Calculated properties

Ca in place of Al at the 180° domain wall on (10-10) in wurtzite AlN (the zigzag inversion boundary IDB*, charge -1, one defect per 93 Å² of wall) was studied in r2SCAN+rVV10, where its shortest bond length of Ca at its most favorable position at the domain wall equals 2.16 Å, its Bader charge of Ca at its most stable site at the domain wall equals 1.41 e, its minimum Ca bond length in the lower-energy domain equals 2.18 Å and its q_Bader(Ca) in the preferred domain equals 1.41 e.

An O atom (bonded to 2 Ga and 1 Zn at 1.85 to 1.90 Å) in amorphous In-Ga-Zn-O (In:Ga:Zn = 1:2:1) (undefected host, quenched structure no. 4) was studied in HSE06 on r2SCAN geometries (remark: such values missed their lab check; a learned potential made the glass), where its ¹⁷O quadrupole coupling constant (C_Q) equals 5.75 MHz.

An O atom (of a hydroxyl; neighbours Zn at 2.00 Å (which has 4 O), In at 2.10 Å (5 O), Zn at 2.47 Å (4 O); H at 0.978 Å; 0.98 Å from the defect) at interstitial H (charge -1; as a hydroxyl; nearest metals In at 2.4 Å, In at 2.5 Å, Ga at 2.6 Å, Zn at 2.7 Å and Zn at 2.8 Å) in amorphous In-Ga-Zn-O (In:Ga:Zn = 3:1:2) was studied in HSE06 on r2SCAN geometries (remark: such values missed their lab check; a learned potential made the glass; metals trap two of the electrons, and in HSE06 such forms are almost never as stable as charge +1), where its ¹⁷O quadrupole coupling constant (C_Q) equals -5.28 MHz and its quadrupolar asymmetry equals 0.89.

Within HSE06, a V_O + NH complex near the a-HfO2/a-In2O3 interface (in the amorphous In2O3, 6.5 Å away from interface 1) (remark: one site in one model; not checked against measurements) is found to have a free-radical NH binding energy (positive for binding), total charge 0 unchanged of 4.67 eV.